Computed values

PBE+D3(BJ) gives ZnCdAs2S6 in C2 a mean interatomic distance between arsenic and its 4 nearest neighbouring atoms of 2.246 Å.

LDA predicts that AlIn4P3SbAs in Pm has a mean interatomic distance between arsenic and its 4 nearest neighbouring atoms of 2.566 Å and a mean interatomic distance between antimony and its 4 nearest neighbouring atoms of 2.703 Å.

PBE predicts that CrCsAs2Te7 in C2 has a mean interatomic distance between arsenic and its 4 nearest neighbouring atoms of 2.722 Å.

PBE gives In3Al3P3SbAs2 in Pm a mean interatomic distance between arsenic and its 4 nearest neighbouring atoms of 2.616 Å and a mean interatomic distance between antimony and its 4 nearest neighbouring atoms of 2.752 Å.

r2SCAN gives GaB5Sb5As in Cm a mean interatomic distance between arsenic and its 4 nearest neighbouring atoms of 2.152 Å and a mean interatomic distance between antimony and its 4 nearest neighbouring atoms of 2.341 Å.

PBEsol gives In4Al4P4SbAs3 in Cm a mean interatomic distance between arsenic and its 4 nearest neighbouring atoms of 2.542 Å and a mean interatomic distance between antimony and its 4 nearest neighbouring atoms of 2.646 Å.

r2SCAN predicts that In3AlAsP2Sb in Ima2 has a mean interatomic distance between arsenic and its 4 nearest neighbouring atoms of 2.604 Å.

PBE predicts that Be2Ge2As3P in Pm has a mean interatomic distance between arsenic and its 4 nearest neighbouring atoms of 2.402 Å and a mean interatomic distance between phosphorus and its 4 nearest neighbouring atoms of 2.240 Å.

PBEsol predicts that In5Al3As2Sb6 in Pm has a mean interatomic distance between arsenic and its 4 nearest neighbouring atoms of 2.593 Å.

PBEsol gives In4Ga2Al2Sb3As5 in Amm2 a mean interatomic distance between arsenic and its 4 nearest neighbouring atoms of 2.574 Å.

PBEsol predicts that AlGaAsP in Pm has a mean interatomic distance between arsenic and its 4 nearest neighbouring atoms of 2.437 Å and a mean interatomic distance between phosphorus and its 4 nearest neighbouring atoms of 2.380 Å.

PBE predicts that Al2Ga4P3As3 in Cm has a mean interatomic distance between arsenic and its 4 nearest neighbouring atoms of 2.467 Å.